formula	case	method	remark	result
p(2×2)-reconstructed Si(100) slab (initially adsorbate-free, tilted dimers) with HBr added at an areal density of 6.8 nm⁻²	recoil ejection of Br from the surface, kick along the outward normal to the Br atom, which has 1 Br-Si bond to the surface and is outermost, 1.18 nm² cell at 0 K, one trajectory after a recoil of 4.076 eV, the departing fragment being the kicked atoms with any ligands that hung on them, less any that have broken away	r²SCAN molecular dynamics	may be off, as the trajectory didn't conserve energy well	Δz_frag at t = 18.39 fs 0.56 angstrom; Δz_frag at t = 35.99 fs 1.03 angstrom; Δz_frag at t = 57.99 fs 1.51 angstrom; Δz_frag at t = 88.79 fs 2.02 angstrom; Δz_frag at t = 126.19 fs 2.52 angstrom; Δz_frag at t = 394.59 fs 3.01 angstrom
hydroxylated monoclinic HfO2(-111), with 2.3 terminal OH and 2.3 bridging OH per nm², then modified (OH replaced by Cl: 3.1 per nm²)	recoil ejection of HfCl2 from the surface, kick along the outward normal to the group HfCl2 as a whole with ligands that it shared with its neighbours, which has 5 Hf-O and 3 Cl-Hf bonds to the surface and whose Hf lies 1.83 Å below the highest atom, 1.31 nm² cell at 0 K, one trajectory after a recoil of 18.42 eV, the departing fragment being the kicked atoms with any ligands that hung on them, less any that have broken away	r²SCAN molecular dynamics	-	Δz_frag at t = 152.8 fs 3.51 angstrom; Δz_frag at t = 203.8 fs 4.00 angstrom; Δz_frag at t = 268.3 fs 4.51 angstrom